DFT results

Calculations on an ultrathin sheet of GeAs₂STe₃ with LDA yield a mean distance to the nearest neighbour of 2.715 Å, a height between the outermost atoms of 9.771 Å, a lattice constant a of 3.906 Å and a mean distance from the As site to its first shell of neighbours of 2.758 Å.

With PBE+D3(BJ), we obtain for TaMoSSe₃ (P3m1) (+2% biaxial strain in the (0001) plane, other dimensions held) a mean distance to the nearest neighbour of 2.533 Å, a shortest distance from Ta to its first shell of neighbours of 2.473 Å and a longest distance from Ta to its first shell of neighbours of 2.603 Å.

With GGA-PBE, we obtain for Ag₂PdSn (Pm) (on the lattice of Ag2CuSn) a mean distance to the nearest neighbour of 2.833 Å and a mean distance from the Pd site to its 12 nearest neighbours of 2.927 Å.

With LDA, we obtain for CrPdOSe (Cm) (+3.38% shear strain between [010] and [100]) a mean distance to the nearest neighbour of 2.057 Å, a shortest distance from Se to its first shell of neighbours of 2.335 Å and a longest distance from Se to its first shell of neighbours of 2.427 Å.

Calculations on Sn₂HfSiO₈ (Cmm2) (on the lattice of Sn2GeSiO8) with GGA-PBEsol yield a mean distance to the nearest neighbour of 1.866 Å and a mean distance from the Hf site to its 6 nearest neighbours of 2.025 Å.

With r²SCAN, we obtain for HfMo (Pm3̄m) (on the lattice of TiMo) a mean distance to the nearest neighbour of 2.730 Å and a mean distance from the Hf site to its 8 nearest neighbours of 2.730 Å.

With GGA-PBEsol, we obtain for B₂PN (P4̄m2) (-2.4% biaxial strain in the (001) plane, other dimensions held) a mean distance to the nearest neighbour of 1.697 Å, a shortest distance from N to its first shell of neighbours of 1.641 Å and a longest distance from N to its first shell of neighbours of 1.641 Å.

Calculations on an ultrathin sheet of IrAsI (+3% biaxial strain in its plane) with LDA yield a mean distance to the nearest neighbour of 2.550 Å, a height between the outermost atoms of 2.642 Å, a shortest distance from As to its first shell of neighbours of 2.439 Å and a longest distance from As to its first shell of neighbours of 2.439 Å.

With r²SCAN, we obtain for TlGaTe₂ (I4/mcm) (on the lattice of TlInTe2) a mean distance to the nearest neighbour of 2.928 Å and a mean distance from the Ga site to its 4 nearest neighbours of 2.690 Å.

Calculations on tetragonal HfO₂ (-1.5% biaxial strain in the (001) plane, other dimensions held) with GGA-PBEsol yield a mean distance to the nearest neighbour of 2.045 Å, a shortest distance from O to its first shell of neighbours of 2.045 Å and a longest distance from O to its first shell of neighbours of 2.045 Å.

Calculations on anduoite (RuAs₂) (+2.4% biaxial strain in the (001) plane, other dimensions held) with GGA-PBEsol yield a mean distance to the nearest neighbour of 2.493 Å, a shortest distance from As to its first shell of neighbours of 2.493 Å and a longest distance from As to its first shell of neighbours of 2.564 Å.

With GGA-PBEsol, we obtain for BaGe (Cmcm) (+2% uniaxial strain along [001], other dimensions held) a mean distance to the nearest neighbour of 3.040 Å, a shortest distance from Ge to its first shell of neighbours of 2.653 Å and a longest distance from Ge to its first shell of neighbours of 2.653 Å.